pristine Si(001)(2×1), band of the antisymmetric stretch of H bonded to two Si (one mode per cell) at the reacting site after the step Si2H6(g) → Si2H5* + H* (at the two atoms of one dimer (bare Si and bare Si)), 2.4 nm² cell / rev-vdW-DF2 (remark: the product may have lower forms) / ν̃_harm 1731 cm^-1
OH-terminated α-cristobalite SiO2(101) with 4.9 single Si-OH groups per nm², band of the O-H stretch of weakly hydrogen-bonded OH bonded to Si (2 modes per cell) at the reacting site before the step O-H* + SiMe3Cl → O-SiMe2Cl* + CH4, 1.6 nm² cell / PBEsol (remark: such values missed their lab check in r2SCAN+rVV10) / intensity-weighted centroid of the harmonic frequencies 3491 cm^-1
m-HfO2, Si–Si defect pair (SiHf–SiHf), charge -2, C1 symmetry, local vibrational mode: the highest of 2, mainly a stretch of O-Si / PBEsol at r²SCAN's lattice (remark: its lab check passed, but had no case like this) / ν_harm 871 cm^-1
(0001) face of beta-Si3N4 carrying 6.0 NH2 sites and 6.0 NH sites per nm², band of the N-H stretch of hydrogen-bonded NH bonded to two Si (one mode per cell) at the reacting site after the step N-H* + SiMe3Cl → N-SiMe3* + HCl, 1.5 nm² cell / PBEsol (remark: such values missed their lab check in r2SCAN+rVV10; the product may have lower forms) / ν̃_harm 3058 cm^-1